First-principles data

Crystal; Space group; System; Theory; Remark; Result
AgCuInGaSe4; I-4, no. 82; Tl substitutional on In, 1 out of 4; PET-OMAD-S (machine-learned potential); -; substitution energy 0.82 eV
NiAl2O4 spinel; -; -; PBEsol; -; "density of states within about 0.4 eV of the Fermi level 0.431 states/eV per atom; spin polarisation near the Fermi level -99.96 %; largest spin moment on one atom 1.531 μB"
SrPt3Si2; P6/mmm, no. 191; Sb substitutional on Si, 8.33% Sb substitution; r2SCAN; -; density of states within about 0.4 eV of the Fermi level 0.463 states/eV per atom
CdHg4Se2Te3; R3m; (11-20) surface, 9.0 Å film; LDA; -; calculated band gap 0.95 eV
Pb7S5SeTe; Imm2, no. 44; neutral vacant S site (site 2 of 5), relative to the pure elements, supercell of 28 atoms; LDA; doubtful: it includes the strain energy of another functional's geometry; formation energy 2.65 eV
Fe2IrCo2NiGa2; P-4m2; -; r2SCAN; -; "density of states within about 0.4 eV of the Fermi level 0.446 states/eV per atom; spin polarisation near the Fermi level -36.27 %; largest spin moment on one atom 3.010 μB"
Ca2PtRhSi2; P21/m, no. 11; -; r2SCAN; -; formation energy -0.86 eV/atom
V7W2Mo2; C2/m; (100) surface, 5.4 Å film; HSE06; -; calculated band gap 0.00 eV
Sc2Te3; C2/m, no. 12; -; HSE06; -; calculated band gap 0.63 eV
TiCoSi; P-62m; -; PBEsol; -; calculated band gap 0.00 eV
Mn2GeBr6; C2/m, no. 12; -; LDA+U; -; calculated band gap 2.64 eV
Hf6In2N; P-3m1, no. 164; -; WC; -; calculated band gap 0.00 eV
InGa4Al; C2/m, no. 12; (110) slab, 11.8 Å thick; r2SCAN; doubtful; density of states within about 0.2 eV of the Fermi level 0.344 states/eV per atom
TaAu5; Amm2, no. 38; Hf substitutional on Ta, 1 out of 6; WC; -; density of states within about 0.4 eV of the Fermi level 0.497 states/eV per atom
V4Mo3Co; P4/mmm, no. 123; Ta substitutional on Mo (8-fold site), 1 out of 12; PET-OMat-S (machine-learned potential); -; substitution energy 0.31 eV
Co2PtNi2Al3; Cmmm; neutral Ni vacancy, 32-atom cell, from the pure elements; PBEsol; -; formation energy 0.62 eV
RuNiGeSi; P21, no. 4; -; PBEsol; -; volume 12.6 Å³/atom
Ni4Ga3Ge; R3, no. 146; neutral antisite Ga on the Ni sublattice (next to 6 Ga, 1 Ge and 6 Ni), 32 atoms/cell; r2SCAN; -; density of states within about 0.4 eV of the Fermi level 0.320 states/eV per atom
In4Ga3Sb7; Imm2; Al substituting for In (site 1 of 4), 1 in 8; r2SCAN; -; "lattice constant a 4.488 Å; lattice constant b 4.488 Å; lattice constant c 44.48 Å; mean distance from the doped site to its 4 nearest neighbours 2.686 Å; change in volume per atom -1.334 %"
SrPdMnGe2; I-4m2, no. 119; (100) slab, 4.3 Å thick; PBEsol; -; net magnetic moment 0.68 μB/atom
Ag7Cu2; P-3m1, no. 164; Pb substitutional on Ag (site 2 of 4), 1 out of 28; r2SCAN+SOC; doubtful: it includes the strain energy of another functional's geometry; substitution energy 0.60 eV
NbO; Pm-3m, no. 221; Cu substitutional on Nb, 1 out of 12; HSE06; -; density of states within about 0.4 eV of the Fermi level 0.260 states/eV per atom
L21 Co2FeAl; -; Sn substitutional on Fe, 1 out of 8; HSE06; doubtful: it includes the strain energy of another functional's geometry; substitution energy 1.60 eV
Hf4GeC2P; P-6m2; -; PBEsol; -; calculated band gap 0.00 eV
CaPd2Au4; I4/mmm, no. 139; (101) slab, 12.7 Å thick; r2SCAN+SOC; doubtful: it includes the strain energy of another functional's geometry; surface energy 1.20 J/m2
Hg2SO4; P2/c, no. 13; -; HSE06@PBE; -; calculated band gap 3.03 eV
MgZr2Rh; P4mm, no. 99; -; HSE06; -; density of states within about 0.4 eV of the Fermi level 0.413 states/eV per atom
MoNiAs; P-62m; Pb substituting for As (3-fold site), 1 in 9; r2SCAN; -; density of states within about 0.4 eV of the Fermi level 0.695 states/eV per atom
VWFe2; P4/mmm; (110) surface, 7.8 Å film; PBEsol; -; calculated band gap 0.00 eV
Sr10Si10O; C2/m, no. 12; Ca substitutional on Sr (14-fold site), 1 out of 20; rev-vdW-DF2; doubtful: it includes the strain energy of another functional's geometry; substitution energy -0.53 eV
KMnF3; -; (100) film, around 9 Å in thickness; r2SCAN; not the ground state; ionization energy 4.37 eV
ordered Mg0.5Cd0.25Hg0.25Se; P3m1, no. 156; -; r2SCAN; -; volume 27.8 Å³/atom